DFT results

(10-10)-oriented AlN whose outermost Al atoms each carry one OH and whose outermost N atoms each carry one H, Cl atom (bonded to Hf; one of 4 alike) of intact adsorbed HfCl4, coverage 1.08 per nm² | r²SCAN ΔSCF on r²SCAN+rVV10 geometries (remark: its lab check passed, but had no case like this; the surface is metastable, as it has a lower form) | EB(Cl 2p3/2) (adsorbate-free surface E_vac = 0, calibrated to one experimental line): 203.18 eV
bare RuAl (110) substrate, Cl atom (bonded to S, and to Ru of the surface) of intact adsorbed SOCl2, coverage 1.00 per nm² | r²SCAN ΔSCF on r²SCAN+rVV10 geometries (remark: its lab check passed, but had no case like this; partly dissociated, with a bond stretched by over 18%; at best metastable, as a reacted form is lower) | Cl 2p3/2 core-level binding energy relative to EF (calibrated against one experimental peak): 197.98 eV
Si(100)-(2×1), with one Cl on each dimer atom, surface Cl atom (bonded to Ga of the adsorbate; 2.6 Å above the adsorbate-free surface's top heavy atom) beside reacted GaMe3 (split into C2H6ClGa (with Cl from the slab, with no bond to the surface) and CH3 (on Si)), coverage 0.85 per nm² | r²SCAN ΔSCF on r²SCAN+rVV10 geometries (remark: its lab check passed, but had no case like this; other products may be lower) | EB(Cl 2p3/2) (adsorbate-free surface E_vac = 0, calibrated to one experimental line): 203.82 eV
OH-terminated α-cristobalite SiO2(101) bearing 4.9 single Si–OH groups per square nanometer, Cl atom (in Cl2HMoOS; bonded to Mo; one of 2 alike) of the adsorbed product of the step O-MoOCl3* + H2S → O-MoOCl2(SH)* + HCl (earlier: MoOCl4 binds at O-H and loses Cl as HCl), coverage 0.61 per nm² | PBEsol ΔSCF on r²SCAN+rVV10 geometries (remark: its lab check passed, but had no case like this; the product may have lower forms) | EB(Cl 2p3/2) (adsorbate-free surface E_vac = 0, calibrated to one experimental line): 205.10 eV
Ge(100)-(2×1) slab with one OH at the same end of every dimer in a row and one H at the opposite end, Cl atom (no bond to the surface; accepting 2 H bonds from O) of reacted SiMe3Cl (split into C3H9Si (on O) and Cl (with no bond to the surface)), coverage 0.78 per nm² | r²SCAN ΔSCF on r²SCAN+rVV10 geometries (remark: its lab check passed, but had no case like this; other products may be lower) | EB(Cl 2p3/2) (adsorbate-free surface E_vac = 0, calibrated to one experimental line): 202.29 eV
bare NiAl (110) substrate, Cl atom (in Cl3Ge; bonded to Ge, and to Al of the surface; one of 2 alike) of reacted GeCl4 (split into Cl3Ge (on Al and Ni) and Cl (on Al and Ni)), coverage 1.08 per nm² | r²SCAN ΔSCF on r²SCAN+rVV10 geometries (remark: its lab check passed, but had no case like this; other products may be lower) | Cl 2p3/2 core-level binding energy relative to EF (calibrated against one experimental peak): 198.72 eV
(111)-oriented CoSi2 with a bare surface ending in the atomic planes Si, Co, Si, Cl atom (bonded to Si and Co of the surface) of reacted InCl3 (split into Cl2In (on Co and Si) and Cl (on Co and Si)), coverage 0.91 per nm² | RPBE ΔSCF on r²SCAN+rVV10 geometries (remark: its lab check passed, but had no case like this; other products may be lower) | Cl 2p3/2 core-level binding energy relative to EF (calibrated against one experimental peak): 198.81 eV
pristine C54 TiSi2(001), Cl atom (bonded to Ti of the surface) of reacted TaCl5 (split into Cl4Ta (on Si and Ti) and Cl (on Ti)), coverage 0.64 per nm² | PBEsol ΔSCF on r²SCAN+rVV10 geometries (remark: its lab check passed, but had no case like this; the thin slab distorts; the surface is metastable, as it has a lower form; other products may be lower) | Cl 2p3/2 core-level binding energy relative to EF (calibrated against one experimental peak): 198.13 eV